DFT results

Formula & Symmetry & Case & Functional & Remark & Result \\
\hline
gaseous Nb(tBu)Cl4 & - & name: (tert-butyl)tetrachloroniobium & ωB97X-D3(BJ) & - & maximum bond angle θ(Cl-Nb-Cl) 174 deg \\
Si-I & - & Te–Zn complex (Te$_{\mathrm{Si}}$–Zn$_{\mathrm{Si}}$), charge +1, spin 1/2, about Cs symmetry, nucleus: Si with 4 Si at 2.35 to 2.36 Å, 3.78 Å from the atom with the most spin, mean of 2 alike & HSE & probably depends on the cell's size; the isotropic part lacks core polarization & ²⁹Si isotropic hf coupling (A$_{xx}$ + A$_{yy}$ + A$_{zz}$)/3 -3.22 MHz; ²⁹Si anisotropic hyperfine parameter b (with A∥ = a + 2b) -2.38 MHz \\
wurtzite GaN & P63mc & F on N's site next to Mn on Ga's site, charge +1, spin 5/2, about Cs symmetry, nucleus: Ga with 4 N at 1.91 to 1.97 Å, 3.2 Å from the atom with the most spin, mean of 2 alike & HSE & the isotropic part lacks core polarization & A$_{iso}$(⁶⁹Ga) 10.5 MHz; ⁶⁹Ga anisotropic hyperfine parameter b (A∥ = a + 2b) 0.76 MHz \\
loss of one H atom from adsorbed CHCHCC to the Al/Ru-terminated RuAl(110) surface, leaving CCHCC* and H* & - & - & rev-vdW-DF2 & this method missed its lab check & activation energy from the adsorbed reactant 0.75 eV \\